compound  space group  system  method  remark  electron affinity χ [eV]
MgPb2S2Se  P3m1  (11-20) surface, 10.1 Å film  HSE03  -  3.5
Tl$_{2}$SeI$_{4}$(101)  No. 139  5.9 Å film  HSE  -  3.6
ordered Cd$_{0.6}$Hg$_{0.4}$Te(100)  No. 44  9.2 Å film  PBEsol+D3  -  4.0
In4GaAsSb4  R3m  (11-20) surface, 9.0 Å film  HSE  -  3.7
Na$_{3}$BrI$_{2}$(010)  No. 71  9.4 Å film  GGA-PBEsol  -  2.2
SnCdO$_{2}$(100)  No. 11  11.9 Å film  r2SCAN+D3(BJ)-ATM  -  3.2
BaI4  P-1  (100) surface, 11.5 Å film  MS1  -  4.4
SrNiTeO6  P312  (11-20) surface, 5.0 Å film  r2SCAN+rVV10  -  5.6
KHS(11-20)  No. 160  7.4 Å film  LDA  -  2.2
IrFr$_{3}$F$_{6}$(110)  No. 225  13.6 Å film  BEEF-vdW  doubtful: the cells may differ in a second way, such as a distortion that only some of them made, so their differences needn't come from the stated change  2.3
TlLi$_{2}$AsS$_{4}$(100)  No. 121  16.5 Å film  GGA-PBEsol  -  4.6
scheelite-type ReNaO$_{4}$(001)  -  8.7 Å film  HSE06@PBE  -  4.0